Computed values

| Crystal | Space group | System | Method | Remark | Result | measured |
|---|---|---|---|---|---|---|
| Sc-Au-In compound Sc$_3$Au$_2$In | #164 | - | r²SCAN | - | EFG tensor eigenvalue V$_{zz}$ for Au 1.63 ×10²¹ V/m²; (V$_{xx}$ − V$_{yy}$)/V$_{zz}$ at the Au site 0.00; magnitude of e²qQ/h at the Au site 21.5 MHz; highest-frequency Au NQR line 10.8 MHz | - |
| YFeC (yttrium iron carbide) | #131 | - | r²SCAN | - | formation energy relative to the convex hull 26 meV atom⁻¹; density of states at the Fermi level 0.42 per eV per atom; unrenormalised electronic heat capacity coefficient 2.97 mJ/(mol K²) | - |
| NaCa3RuO6 | R-3c | - | r2SCAN+SOC | - | magnetocrystalline anisotropy K 0.15 MJ/m³ | - |
| PtS$_2$O$_8$ | #12 | - | r2SCAN+rVV10 | - | F$_{vib}$(600 K) -1 meV atom⁻¹ | - |
| RuSi$_4$P$_4$ | #1 | - | r²SCAN | - | Ru rms displacement from equilibrium along a, ⟨u_a²⟩^(1/2), at 298 K 0.052 Å; r.m.s. amplitude of vibration of ruthenium parallel to the b axis at 298 K 0.054 Å; root-mean-square displacement of ruthenium along the c axis at 298 K 0.051 Å; Si rms displacement from equilibrium along a, ⟨u_a²⟩^(1/2), at 298 K 0.067 Å; r.m.s. amplitude of vibration of silicon parallel to the b axis at 298 K 0.066 Å; root-mean-square displacement of silicon along the c axis at 298 K 0.067 Å | - |
| ZnAs2 | P21/c | - | HSE06+SOC | - | intrinsic Seebeck coefficient along the direction of highest electrical conductivity at 600 K -6 μV K⁻¹ | - |
| V$_{12}$MnSi$_3$ (vanadium manganese silicide) | #47 | - | r2SCAN+SOC | - | magnetocrystalline anisotropy K 0.014 MJ/m³; E$_{MAE}$ 0.018 meV per magnetic atom | - |
| Zr-Fe compound ZrFe | #221 | - | r2SCAN+SOC | - | Fe orbital moment for magnetization along the a axis 0.025 μB | - |
| amorphous Ge38Sb25Se37 | - | - | r2SCAN with HSE06's shift | a learned potential made the glass; this method failed a lab check: Tauc gap, between like materials | computed Tauc band gap 0.434 eV | - |
| β-Ga$_2$O$_3$(100)–MoN interface | - | - | r²SCAN | - | energy per unit interface area -0.37 J/m2 | - |
| BaSO$_4$ | #62 | T = 300 K | r²SCAN | - | κ$_L$ along a 1.2 W m-1 K-1; lattice thermal conductivity κ$_l$ in the b direction 1.1 W m-1 K-1; lattice thermal conductivity along [001] 0.91 W m-1 K-1 | thermal conductivity 1.33 W/(m K) (barite, polycrystal, 298 K) |
| Ba$_3$Hf$_2$O$_7$ (barium hafnium oxide) | #139 | native Hf interstitial, in the growth regime where the defect forms most readily | r2SCAN with HSE06 band edges | - | defect formation energy at mid-gap 0.89 eV | - |